Relaxed structures from a DFT study of interstitial O near the interface of amorphous ZrO2 on amorphous Al2O3

They can include metastable forms and reference structures, such as a clean host or a free molecule. Learned potentials proposed many of the starting structures, and made any amorphous part.

A periodic cell (Al52O159Zr40), relaxed in r2SCAN:
251
Lattice="11 0 0 0 11 0 0 0 23.5601" pbc="T T T"
O 0.694 4.499 0.124
Al 3.304 7.116 0.061
Zr 0.015 6.546 0.157
Zr 4.612 2.24 0.419
Zr 1.101 9.458 0.354
O 9.593 3.086 0.509
O 3.734 5.391 0.539
O 7.046 7.216 0.524
O 2.299 0.142 0.551
Zr 8.112 1.772 0.808
O 10.05 8.269 1.017
Zr 8.001 8.892 1.046
Zr 4.456 9.976 1.03
O 1.624 7.546 1.294
O 4.362 7.753 1.414
O 8.575 10.911 1.391
O 7.433 4.957 1.603
O 0.829 1.928 1.652
O 6.287 9.796 1.751
Zr 5.363 5.771 1.873
O 4.331 1.041 1.983
O 4.988 3.643 2.007
Zr 10.981 3.794 2.144
O 10.209 5.849 2.102
O 0.712 9.822 2.347
O 6.948 1.592 2.568
O 3.288 9.839 2.686
Zr 2.053 0.581 2.758
O 1.623 4.304 3.019
Zr 10.597 8.078 3.013
O 8.492 8.919 3.104
Zr 2.963 7.892 3.224
Zr 8.285 5.333 3.421
O 3.935 6.107 3.36
O 6.649 6.688 3.381
Zr 7.401 10.755 3.435
Zr 5.177 2.338 3.581
O 9.502 3.592 3.591
O 1.214 7.049 3.936
O 3.273 1.581 4.101
O 9.061 0.7 4.173
O 6.94 3.89 4.208
O 9.417 6.956 4.395
O 6.052 9.551 4.437
O 0.969 0.721 4.468
Zr 2.689 4.901 4.563
O 4.411 3.854 4.714
Zr 7.471 7.928 4.904
O 10.929 9.003 4.902
Zr 8.345 2.459 5
O 6.484 1.4 5.115
O 3.418 8.383 5.113
Zr 10.385 10.833 5.533
O 1.745 3.366 5.618
O 7.552 5.923 5.68
O 8.462 9.64 5.679
Zr 0.157 7.164 5.9
Zr 2.319 1.391 5.983
Zr 5.835 4.732 5.985
O 1.727 5.86 6.137
Zr 4.757 9.445 6.114
O 4.149 0.419 6.27
O 10.01 1.943 6.258
O 10.235 5.358 6.419
O 4.254 5.933 6.427
O 6.432 8.3 6.627
O 7.718 3.427 6.711
O 1.273 10.867 6.807
O 4.865 3.248 7.199
Zr 0.761 4.147 7.233
O 1.31 8.111 7.349
Zr 5.754 1.403 7.441
Zr 8.479 5.162 7.542
O 7.772 0.81 7.642
Zr 7.782 9.657 7.622
O 9.907 10.484 7.58
Zr 2.984 6.881 7.689
O 8.601 7.507 7.753
O 10.074 7.693 7.81
O 1.593 2.347 7.912
O 5.82 10.353 7.922
O 6.44 5.266 7.987
O 3.84 8.716 7.964
Zr 9.547 1.596 8.253
O 10.022 3.712 8.396
Zr 0.681 9.787 8.445
O 1.596 5.465 8.542
O 3.974 0.99 8.855
Zr 5.1 4.197 9.049
O 6.17 2.401 9.238
O 4.138 6.057 9.444
O 0.016 0.737 9.524
Zr 4.313 10.041 9.527
O 8.674 5.587 9.55
O 8.466 9.45 9.585
Zr 2.255 1.738 9.764
O 3.218 3.637 9.794
O 2.186 10.389 9.783
Zr 9.456 7.49 9.973
O 8.941 2.189 10.124
O 0.098 8.712 10.126
O 5.828 8.503 10.16
O 2.338 7.418 10.315
Zr 2.151 5.345 10.505
O 0.812 3.75 10.649
Zr 9.626 4.065 10.632
O 5.832 10.969 10.669
Zr 5.655 1.895 11.149
O 5.623 4.052 11.085
O 10.643 6.103 11.124
Zr 4.512 7.294 11.098
Zr 7.288 9.664 11.221
O 3.728 1.586 11.442
Zr 10.188 0.848 11.462
O 3.715 9.148 11.464
O 8.45 7.885 11.643
Zr 1.593 8.972 11.593
O 1.306 1.445 11.746
O 8.2 0.398 11.967
O 8.268 4.479 12.156
O 3.28 5.913 12.214
O 6.192 6.577 12.229
O 10.191 2.721 12.281
Al 6.543 4.844 12.299
O 10.954 10.124 12.32
Al 0.897 3.178 12.367
Al 2.757 1.229 12.907
Al 10.796 6.299 12.892
O 6.477 2.147 12.982
O 1.167 7.467 13.041
O 0.698 4.791 13.217
Al 7.556 7.377 13.156
O 6.958 9.129 13.201
O 2.127 10.481 13.402
Al 8.121 1.369 13.55
O 2.239 2.905 13.54
O 9.125 6.339 13.71
O 4.264 0.652 13.829
Al 2.773 6.597 13.812
O 9.813 0.748 13.891
O 6.64 4.645 14.063
O 3.58 8.2 14.138
Al 0.325 10.69 14.07
Al 8.427 4.58 14.152
Al 5.625 1.548 14.435
Al 3.594 10.024 14.431
O 8.663 2.849 14.478
O 4.398 5.88 14.674
O 7.036 0.493 14.756
Al 1.539 4.087 14.841
O 6.784 7.324 14.927
Al 6.862 9.724 14.867
O 0.865 1.208 15.079
Al 10.234 2.132 15.104
Al 4.924 7.548 15.196
Al 5.416 4.633 15.317
O 1.966 5.83 15.254
O 10.827 9.647 15.405
O 10.845 3.841 15.497
O 5.191 9.506 15.462
O 5.218 2.84 15.579
O 8.236 9.185 15.839
O 8.435 5.22 15.979
O 3.059 10.79 15.953
Al 8.211 7.315 16.096
Al 2.192 1.333 16.228
O 2.396 3.189 16.171
O 9.986 7.085 16.396
O 9.653 1.231 16.519
Al 9.334 10.428 16.542
Al 10.247 5.191 16.615
Al 0.061 8.458 16.69
O 4.316 7.368 16.859
Al 2.266 6.249 16.994
O 5.853 4.899 17.073
Al 4.347 10.302 17.172
Al 5.497 2.418 17.342
O 1.63 7.918 17.338
O 5.282 0.745 17.436
O 7.243 2.853 17.543
Al 7.641 4.662 17.509
O 0.719 5.502 17.545
O 7.354 7.16 17.679
Al 8.509 1.661 17.753
O 10.345 9.694 17.82
O 8.021 10.982 17.807
O 2.464 1.54 17.939
Al 2.517 3.384 17.965
Al 5.611 7.628 18.006
O 9.574 4.37 18.112
O 3.185 5.174 18.081
O 5.541 9.352 18.203
O 2.976 10.068 18.392
O 4.39 3.16 18.597
Al 4.894 4.98 18.641
Al 2.134 8.653 18.874
Al 6.897 10.23 18.893
O 1.143 3.538 19.138
Al 0.131 5.045 19.219
O 9.12 2.055 19.33
O 7.599 5.112 19.253
Al 2.662 0.499 19.445
O 5.302 6.586 19.367
Al 10.677 10.368 19.425
Al 8.002 6.948 19.454
O 0.835 0.625 19.741
O 9.732 6.843 19.655
O 7.661 8.835 19.693
Al 8.793 3.833 19.777
O 0.678 8.98 19.84
O 1.114 6.228 20.173
O 3.041 7.907 20.161
O 6.676 0.418 20.267
Al 0.966 2.298 20.386
O 2.72 1.99 20.477
O 5.323 4.429 20.454
Al 3.95 3.205 20.575
Al 0.002 7.545 20.597
O 9.426 10.775 20.573
Al 8.238 1.272 20.712
O 10.232 4.239 20.739
O 3.721 10.625 20.76
Al 2.681 6.3 21.003
O 7.81 3.036 21.055
Al 5.704 6.074 21.179
O 7.254 6.946 21.176
O 2.959 4.518 21.343
Al 5.25 0.28 21.438
Al 7.223 8.683 21.393
Al 3.943 8.873 21.378
O 5.039 2.214 21.59
O 5.641 9.355 21.692
Al 6.35 3.455 21.843
O 4.309 6.944 21.94
O 0.407 2.398 22.09
O 0.055 8.063 22.3
Al 9.486 10.612 22.325
O 8.421 0.996 22.482
Al 10.31 3.844 22.542
O 6.354 5.06 22.601
O 8.367 9.272 22.59
O 1.938 6.348 22.665
O 9.381 5.494 22.942
O 3.092 8.91 23.039
Al 2.464 4.536 23.113
O 0.026 10.949 23.065
O 5.082 0.343 23.218
O 2.729 2.765 23.433
Al 1.238 1.522 23.478
O 6.556 2.695 23.502
Al 7.72 5.683 23.531

A periodic cell (Al52O159Zr40), relaxed in r2SCAN:
251
Lattice="11 0 0 0 11 0 0 0 23.5601" pbc="T T T"
Al 7.7 5.682 0.017
O 0.677 4.496 0.128
Al 3.26 7.123 0.05
Zr 10.99 6.541 0.155
Zr 4.612 2.269 0.433
Zr 1.096 9.444 0.369
O 9.581 3.074 0.518
O 3.703 5.402 0.539
O 2.299 0.132 0.572
O 7.046 7.224 0.584
Zr 8.102 1.765 0.84
Zr 4.476 9.986 1.034
O 10.074 8.28 1.067
Zr 8.006 8.914 1.101
O 1.665 7.514 1.23
O 4.348 7.787 1.38
O 8.584 10.913 1.441
O 7.405 4.961 1.646
O 0.833 1.921 1.659
O 6.28 9.815 1.825
Zr 5.32 5.807 1.887
O 4.313 1.096 1.993
O 4.997 3.684 1.999
O 10.198 5.849 2.116
Zr 10.976 3.788 2.154
O 0.847 9.704 2.412
O 6.928 1.592 2.603
O 3.388 9.895 2.737
Zr 2.116 0.608 2.753
O 1.599 4.305 3.032
Zr 10.604 7.994 3.072
Zr 2.87 7.954 3.154
O 8.436 8.898 3.154
O 3.872 6.205 3.353
Zr 8.258 5.279 3.468
O 6.567 6.619 3.466
Zr 7.383 10.782 3.525
Zr 5.181 2.447 3.618
O 9.474 3.567 3.592
O 1.211 6.975 3.864
O 3.28 1.663 4.105
O 9.072 0.71 4.212
O 6.913 3.836 4.306
O 0.983 0.715 4.434
O 9.36 6.93 4.407
O 4.365 4.026 4.628
Zr 2.568 5.074 4.584
O 6.058 9.54 4.603
Zr 7.439 7.894 4.912
O 10.893 8.93 4.959
Zr 8.372 2.469 5.077
O 3.255 8.408 5.101
O 6.515 1.361 5.157
Zr 10.428 10.813 5.523
O 1.765 3.449 5.605
O 7.627 5.808 5.643
O 8.452 9.65 5.673
Zr 2.277 1.461 5.944
Zr 5.694 4.994 5.93
Zr 10.842 7.152 6.111
Zr 4.562 9.482 6.063
O 4.081 0.46 6.239
O 1.518 5.972 6.201
O 10.149 1.906 6.263
O 10.184 5.134 6.283
O 5.777 7.565 6.325
O 3.931 5.816 6.513
O 1.307 10.855 6.763
O 7.999 3.266 6.901
O 7.007 7.884 7.025
O 4.966 3.272 7.063
Zr 0.751 4.154 7.221
Zr 5.72 1.391 7.385
Zr 8.507 5.191 7.54
O 1.064 8.14 7.475
Zr 7.878 9.75 7.619
O 9.925 10.505 7.591
O 7.739 0.799 7.704
O 9.482 7.265 7.716
O 5.828 10.226 7.727
Zr 2.775 6.947 7.755
O 1.654 2.353 7.882
O 6.429 5.271 7.878
O 3.685 8.799 7.953
Zr 9.483 1.719 8.21
O 10.096 3.772 8.484
Zr 0.745 9.928 8.469
O 1.51 5.473 8.594
O 4.022 0.976 8.822
Zr 5.105 4.204 8.961
O 6.152 2.426 9.169
O 4.14 6.053 9.441
O 0.022 0.834 9.493
O 8.459 9.301 9.519
Zr 4.333 10.045 9.513
O 8.577 5.574 9.585
O 3.25 3.637 9.738
Zr 2.259 1.774 9.763
O 2.208 10.472 9.832
Zr 9.505 7.429 9.922
O 8.906 2.215 10.13
O 5.816 8.513 10.14
O 0.093 8.731 10.061
O 2.331 7.413 10.249
Zr 2.185 5.319 10.504
Zr 9.627 4.071 10.638
O 5.917 10.983 10.559
O 0.875 3.718 10.659
O 5.648 4.056 11.024
Zr 5.673 1.905 11.082
O 10.664 6.074 11.108
Zr 4.526 7.28 11.074
Zr 7.319 9.626 11.19
Zr 10.211 0.862 11.438
O 3.751 1.587 11.418
O 3.706 9.139 11.43
O 8.474 7.855 11.606
Zr 1.586 8.959 11.571
O 1.322 1.44 11.752
O 8.243 0.35 11.935
O 8.275 4.477 12.166
O 3.28 5.936 12.206
O 6.2 6.571 12.205
O 10.205 2.727 12.266
Al 6.548 4.834 12.268
O 10.971 10.126 12.292
Al 0.916 3.17 12.375
Al 2.777 1.22 12.891
O 6.496 2.122 12.926
Al 10.803 6.287 12.883
O 1.166 7.466 13.016
Al 7.578 7.359 13.127
O 0.712 4.785 13.216
O 6.976 9.114 13.166
O 2.136 10.476 13.398
Al 8.137 1.351 13.516
O 2.26 2.898 13.542
O 9.137 6.332 13.7
O 4.28 0.64 13.805
Al 2.782 6.6 13.812
O 9.831 0.748 13.869
O 6.63 4.633 14.038
Al 8.42 4.568 14.14
O 3.583 8.201 14.133
Al 0.336 10.688 14.059
Al 5.643 1.546 14.396
Al 3.604 10.024 14.426
O 8.662 2.835 14.459
O 7.046 0.479 14.716
O 4.402 5.88 14.664
Al 1.545 4.085 14.843
Al 6.871 9.71 14.838
O 6.795 7.325 14.906
O 0.866 1.205 15.082
Al 10.232 2.126 15.099
O 1.969 5.832 15.249
Al 4.933 7.548 15.188
Al 5.417 4.626 15.304
O 5.204 9.502 15.444
O 10.832 9.644 15.395
O 10.845 3.834 15.49
O 5.231 2.827 15.555
O 8.239 9.186 15.829
O 3.076 10.8 15.946
O 8.433 5.21 15.969
Al 8.209 7.316 16.092
Al 2.198 1.336 16.225
O 2.404 3.192 16.172
O 9.984 7.082 16.391
O 9.642 1.227 16.512
Al 9.33 10.426 16.545
Al 10.244 5.186 16.608
Al 0.061 8.458 16.684
O 4.324 7.369 16.85
Al 2.264 6.247 16.993
O 5.852 4.888 17.062
Al 4.35 10.308 17.175
Al 5.5 2.42 17.328
O 1.628 7.915 17.335
O 5.288 0.747 17.443
O 7.246 2.848 17.534
Al 7.643 4.655 17.504
O 0.719 5.492 17.535
O 7.352 7.164 17.675
Al 8.507 1.656 17.759
O 10.351 9.695 17.818
O 8.024 10.975 17.816
O 2.469 1.541 17.936
Al 2.522 3.384 17.969
Al 5.609 7.631 18.005
O 9.573 4.368 18.11
O 3.188 5.176 18.083
O 5.54 9.355 18.203
O 2.971 10.069 18.386
O 4.397 3.162 18.593
Al 4.901 4.98 18.64
Al 2.128 8.654 18.871
Al 6.894 10.233 18.905
O 1.142 3.534 19.138
Al 0.131 5.039 19.212
O 7.596 5.109 19.248
O 9.109 2.055 19.338
Al 2.666 0.5 19.444
O 5.308 6.586 19.364
Al 10.675 10.369 19.431
Al 7.988 6.949 19.461
O 0.837 0.625 19.742
O 9.719 6.848 19.656
O 7.649 8.836 19.711
Al 8.792 3.836 19.784
O 0.675 8.979 19.844
O 1.112 6.237 20.145
O 3.044 7.91 20.15
O 6.679 0.419 20.28
Al 0.971 2.297 20.392
O 2.726 1.992 20.474
O 5.33 4.432 20.461
Al 3.959 3.205 20.578
Al 10.993 7.542 20.595
O 9.43 10.775 20.588
Al 8.24 1.273 20.733
O 10.233 4.246 20.744
O 3.732 10.631 20.755
Al 2.675 6.298 20.987
O 7.822 3.043 21.077
Al 5.694 6.076 21.192
O 7.243 6.946 21.187
O 2.957 4.515 21.333
Al 7.219 8.683 21.417
Al 3.936 8.876 21.377
Al 5.253 0.286 21.452
O 5.046 2.221 21.599
O 5.634 9.357 21.72
Al 6.357 3.462 21.86
O 4.293 6.946 21.937
O 0.4 2.39 22.094
O 0.018 8.056 22.302
Al 9.482 10.604 22.342
O 8.414 0.986 22.506
Al 10.293 3.835 22.55
O 6.341 5.069 22.623
O 1.91 6.334 22.631
O 8.358 9.27 22.624
O 9.355 5.485 22.962
O 3.06 8.921 23.016
Al 2.446 4.539 23.103
O 0.019 10.942 23.092
O 5.098 0.362 23.236
O 2.722 2.766 23.43
Al 1.235 1.518 23.488
O 6.564 2.702 23.518

A periodic cell (Al52O159Zr40), relaxed in r2SCAN:
251
Lattice="11 0 0 0 11 0 0 0 23.5601" pbc="T T T"
O 0.699 4.489 0.127
Zr 0.021 6.535 0.15
Al 3.277 7.114 0.057
Zr 4.608 2.243 0.421
Zr 1.103 9.442 0.375
O 9.601 3.077 0.503
O 3.719 5.385 0.524
O 7.103 7.219 0.519
O 2.299 0.128 0.574
Zr 8.112 1.788 0.809
Zr 4.463 9.967 1.013
O 10.102 8.26 1.057
Zr 8.05 8.879 1.063
O 1.68 7.528 1.229
O 4.375 7.749 1.39
O 8.577 10.931 1.42
O 7.435 4.934 1.597
O 0.832 1.911 1.665
O 6.303 9.785 1.712
Zr 5.336 5.76 1.869
O 4.345 1.058 1.989
O 4.986 3.654 1.995
O 10.219 5.836 2.107
Zr 10.982 3.783 2.158
O 0.774 9.757 2.395
O 6.96 1.631 2.587
O 3.342 9.854 2.694
Zr 2.058 0.56 2.775
O 1.606 4.288 3.048
Zr 10.647 7.984 3.071
O 8.485 8.929 3.124
Zr 2.97 7.901 3.202
Zr 8.252 5.302 3.421
O 3.927 6.112 3.354
O 6.633 6.66 3.362
Zr 7.377 10.772 3.375
Zr 5.148 2.378 3.595
O 9.474 3.552 3.587
O 1.278 6.989 3.841
O 3.268 1.571 4.115
O 6.916 3.894 4.243
O 8.995 0.628 4.291
O 9.375 6.912 4.397
O 6.064 9.593 4.434
O 0.961 0.693 4.489
Zr 2.597 5.016 4.601
O 4.35 3.9 4.683
Zr 7.432 7.937 4.879
Zr 8.335 2.454 5.046
O 10.936 8.915 4.958
O 3.41 8.361 5.118
O 6.435 1.447 5.151
O 1.748 3.398 5.62
Zr 10.395 10.77 5.561
O 7.481 5.944 5.73
O 8.524 9.456 5.798
Zr 2.327 1.403 5.989
Zr 5.757 4.74 5.983
Zr 10.786 7.174 6.145
Zr 4.749 9.415 6.109
O 1.497 5.934 6.163
O 4.155 0.397 6.272
O 10.037 1.937 6.296
O 10.104 5.21 6.367
O 4.072 5.874 6.42
O 6.378 8.256 6.581
O 7.696 3.39 6.75
O 1.321 10.845 6.819
O 4.831 3.196 7.171
Zr 0.677 4.102 7.2
Zr 5.781 1.364 7.364
O 1.05 8.078 7.488
O 7.774 0.712 7.59
Zr 8.405 5.195 7.578
O 9.946 10.43 7.596
Zr 2.822 6.883 7.669
O 9.276 7.423 7.723
Zr 7.81 9.506 7.726
O 1.607 2.353 7.901
O 5.811 10.307 7.939
O 6.346 5.221 7.973
O 3.727 8.716 7.965
Zr 9.491 1.554 8.257
O 9.971 3.685 8.432
O 1.525 5.411 8.543
Zr 0.723 9.859 8.494
O 3.913 0.963 8.839
Zr 5.04 4.123 9.028
O 7.092 7.842 9.131
O 6.135 2.337 9.222
O 4.091 6.032 9.388
O 0.059 0.788 9.513
Zr 4.304 10.068 9.465
O 8.593 5.548 9.587
O 8.629 9.759 9.712
Zr 2.227 1.768 9.772
O 3.167 3.646 9.831
Zr 9.34 7.489 9.945
O 2.191 10.375 9.895
O 6.08 8.429 10.036
O 8.913 2.139 10.137
O 0.052 8.683 10.083
O 2.268 7.388 10.28
Zr 2.05 5.344 10.496
O 0.77 3.711 10.638
Zr 9.6 4.038 10.616
O 5.815 10.892 10.71
Zr 4.526 7.149 11.044
O 5.622 4.029 11.061
O 10.616 6.083 11.083
Zr 5.689 1.854 11.153
O 3.883 9.01 11.327
Zr 7.405 9.771 11.293
Zr 10.189 0.84 11.444
O 3.751 1.583 11.431
Zr 1.582 8.944 11.536
O 8.454 7.93 11.664
O 1.301 1.442 11.755
O 8.176 0.491 12.022
O 8.27 4.447 12.17
O 3.304 5.936 12.184
O 6.212 6.555 12.192
O 10.179 2.702 12.286
Al 6.55 4.807 12.29
O 10.948 10.106 12.302
Al 0.881 3.167 12.365
Al 2.767 1.232 12.892
Al 10.784 6.297 12.851
O 6.462 2.183 13.003
O 1.17 7.454 13.004
O 0.716 4.8 13.173
Al 7.547 7.384 13.154
O 6.979 9.146 13.23
O 2.151 10.461 13.35
O 2.246 2.914 13.521
Al 8.127 1.417 13.592
O 9.127 6.338 13.688
O 4.26 0.661 13.836
Al 2.779 6.612 13.797
O 9.813 0.741 13.904
Al 8.43 4.593 14.15
O 6.644 4.662 14.06
O 3.582 8.211 14.124
Al 0.332 10.682 14.051
Al 5.613 1.567 14.449
Al 3.594 10.026 14.423
O 8.679 2.869 14.508
O 4.401 5.896 14.655
O 7.033 0.522 14.774
Al 1.558 4.09 14.825
O 6.789 7.316 14.922
Al 6.869 9.754 14.885
O 0.888 1.203 15.05
Al 10.257 2.132 15.105
O 1.973 5.834 15.235
Al 4.931 7.562 15.186
Al 5.423 4.656 15.314
O 10.844 9.646 15.395
O 10.864 3.849 15.473
O 5.195 9.511 15.455
O 5.21 2.87 15.575
O 8.243 9.194 15.842
O 3.045 10.771 15.944
O 8.445 5.23 15.973
Al 8.216 7.322 16.096
Al 2.204 1.327 16.217
O 2.402 3.185 16.159
O 9.994 7.09 16.385
O 9.679 1.236 16.526
Al 9.35 10.434 16.54
Al 10.255 5.193 16.602
Al 0.072 8.46 16.682
O 4.331 7.382 16.85
Al 2.27 6.248 16.982
O 5.867 4.912 17.068
Al 4.351 10.299 17.161
Al 5.501 2.427 17.328
O 1.639 7.915 17.33
O 5.27 0.757 17.373
O 7.249 2.853 17.529
Al 7.654 4.66 17.503
O 0.727 5.497 17.529
Al 8.519 1.667 17.75
O 7.365 7.174 17.68
O 10.359 9.695 17.814
O 8.031 10.986 17.803
O 2.474 1.537 17.927
Al 2.527 3.381 17.953
Al 5.621 7.638 18.004
O 9.582 4.365 18.098
O 3.198 5.173 18.061
O 5.561 9.367 18.199
O 2.985 10.065 18.383
O 4.4 3.163 18.588
Al 4.905 4.987 18.635
Al 2.141 8.65 18.868
Al 6.927 10.222 18.903
O 1.154 3.535 19.126
Al 0.143 5.042 19.206
O 7.612 5.112 19.245
O 9.119 2.061 19.329
Al 2.672 0.496 19.437
O 5.311 6.591 19.36
Al 10.688 10.368 19.423
Al 8.011 6.948 19.454
O 9.743 6.834 19.647
O 0.846 0.625 19.733
O 7.684 8.835 19.708
Al 8.805 3.838 19.777
O 0.685 8.977 19.837
O 1.13 6.232 20.143
O 3.054 7.907 20.15
O 6.688 0.421 20.261
Al 0.979 2.298 20.383
O 5.335 4.433 20.446
O 2.732 1.989 20.464
Al 3.964 3.202 20.562
Al 0.012 7.538 20.591
O 9.438 10.784 20.57
Al 8.245 1.279 20.716
O 10.252 4.236 20.731
O 3.736 10.624 20.746
Al 2.692 6.295 20.987
O 7.826 3.046 21.064
Al 5.708 6.076 21.18
O 7.261 6.942 21.173
O 2.967 4.509 21.326
Al 5.258 0.282 21.432
Al 7.239 8.678 21.41
Al 3.953 8.87 21.372
O 5.053 2.214 21.574
O 5.653 9.355 21.692
Al 6.355 3.458 21.841
O 4.309 6.941 21.932
O 0.413 2.386 22.087
O 0.042 8.05 22.295
Al 9.498 10.618 22.321
O 8.424 0.994 22.486
Al 10.32 3.836 22.54
O 6.354 5.063 22.603
O 1.93 6.33 22.632
O 8.389 9.274 22.601
O 9.388 5.479 22.937
O 3.093 8.915 23.022
Al 2.461 4.526 23.095
O 0.03 10.941 23.081
O 5.073 0.35 23.211
O 2.725 2.753 23.424
Al 1.238 1.51 23.489
O 6.553 2.694 23.498
Al 7.729 5.67 23.534
